Computed values

HfTiV2O8 in Imm2, +1.6% biaxial strain in the (001) plane, other dimensions held / PBE+rVV10L / net magnetization: 0.17 Bohr magnetons per atom
tantalum chromium nitride TaCr$_5$N$_6$ in P$\bar{6}$m2, +3% biaxial strain in the (0001) plane / GGA-PBE / ε$_⊥$ (normal to the (0001) plane): -1.134 %
Hf$_4$ZrC$_2$N$_3$ in Imm2, -0.5% biaxial strain in the (001) plane / GGA-PBE / maximum distance from Zr to its first-shell neighbors: 2.370 Å / ε$_⊥$ (normal to the (001) plane): 0.281 %
HfSSe in P3m1, +0.75% uniaxial strain along [1-100] / PET-OMAD-S+D3(BJ) (machine-learned potential) / volume per atom: 21.5 Å³/atom
Li3Mg5 in P3m1 / WC / electronic DOS in a window of about ±0.2 eV centered on the Fermi energy: 0.415 states/eV per atom
Li$_4$SrSe$_2$Br$_2$ in P4/mmm, +1.5% uniaxial strain along [110], other dimensions held / PW91 / calculated bandgap energy: 2.76 eV
Pb2ZrGeO6 in Amm2, Amm2 order with 50% unlike pairs / vdW-DF-cx (remark: doubtful: it includes the strain energy of another functional's geometry) / heat of formation: -2.08 eV atom⁻¹
ZrTiC2 in Pmmn / PET-OMAD-S (machine-learned potential) (remark: doubtful: it relaxed to a cell whose proportions differ from the given one's by over 8%) / heat of formation: -0.79 eV atom⁻¹